According to r²SCAN+SOC, L10 NiCo (space group P4/mmm) (input structure in space group P4/mmm) has a net magnetic moment μ of 1.27 μ_B/atom. Experiment gives NiCo (Fm-3m) a saturation moment per atom of 1.2 μB (extrapolated to 0 K and infinite field, magnetic induction).

According to PBEsol, CaFeSi2 (space group Cmcm) (on the lattice of CaFeGe2) has a net magnetic moment μ of 0.00 μ_B/atom.

According to mBJ, VMgO3 (space group Cmcm) (+2.4% biaxial strain parallel to (100)) has a net magnetic moment μ of 0.20 μ_B/atom.

According to rSCAN, CuAl2-type iron digermanide has a net magnetic moment μ of 0.55 μ_B/atom.

According to HSE06, Cu5Co3 (space group P4/mmm) has a net magnetic moment μ of 0.75 μ_B/atom.

At the LDA+U level, K2H4CoTe2O10 (space group P-1) shows a net magnetic moment μ of 0.16 μ_B/atom.

At the WC level, MnTl2SiS4 (space group I-42m) shows a net magnetic moment μ of 0.00 μ_B/atom.

At the PBEsol level, Ir4FeBa2Ge3 (space group P-4m2) shows a net magnetic moment μ of 0.35 μ_B/atom.

According to HSE06, SnCo2Pt5 (space group I4/mmm) has a net magnetic moment μ of 0.62 μ_B/atom.

According to WC, GdSH (space group P4/nmm) has a net magnetic moment μ of 2.33 μ_B/atom.

At the HSE06 level, CoPtBr6 (space group C2/m) (spins alternating (010) planes) shows a net magnetic moment μ of 0.00 μ_B/atom.

According to HSE06, GdSrF5 (space group P4/mmm) has a net magnetic moment μ of 1.00 μ_B/atom.

According to HSE06, GaCo2Ir2Mn2Si (space group P-4m2) has a net magnetic moment μ of 1.24 μ_B/atom.

At the PBEsol level, UCuC2 (space group P4/nmm) shows a net magnetic moment μ of 0.18 μ_B/atom.

At the HSEsol level, CoSnO3 (space group R-3) shows a net magnetic moment μ of 0.60 μ_B/atom.

At the HSE06 level, V10SrO15 (space group Cmce) (uniaxially strained by +1% along [010]) (remark: doubtful) shows a net magnetic moment μ of 0.23 μ_B/atom.